Computed values

| Crystal | Space group | Functional | ω$_p$ [eV] | Fermi velocity v$_F$ (rms) [×10⁵ m/s] | ρ·λ [×10⁻¹⁶ Ω m²] | Smallest principal plasma frequency [eV] | Maximum plasma frequency [eV] | ρλ along the most favorable axis [×10⁻¹⁶ Ω m²] |
|---|---|---|---|---|---|---|---|---|
| NiAu3Zn6 | P21/m | r²SCAN | 6.49 | 9.03 | 11.1 | 5.24 | 7.52 | 8.46 |
| Sn$_2$TaS$_2$ | P6$_3$/mmc | r2SCAN+rVV10 | 4.41 | 7.07 | 22.0 | 0.76 | 5.37 | 15.1 |
| Ti$_5$Ru$_4$Cu | P4/mmm | r²SCAN | 3.59 | 3.79 | 16.7 | 2.88 | 3.90 | 14.5 |
| TiTaCo$_2$Ir$_2$Zn$_2$ | P$\bar{4}$m2 | r²SCAN | 3.61 | 4.98 | 19.6 | 3.58 | 3.65 | 19.6 |
| Pt$_{14}$CuGe | Cmmm | r²SCAN | 6.44 | 5.23 | 6.86 | 5.63 | 6.82 | 6.15 |
| V$_8$Cr | I4/mmm | r²SCAN | 4.48 | 2.82 | 7.47 | 3.76 | 5.66 | 4.72 |
| PtGa$_2$Al$_8$ | C2/m | r²SCAN | 5.93 | 9.10 | 13.6 | 4.69 | 6.59 | 11.4 |
| V$_3$W$_3$Sn$_2$ | R32 | r²SCAN | 3.00 | 3.51 | 19.8 | 2.96 | 3.08 | 19.0 |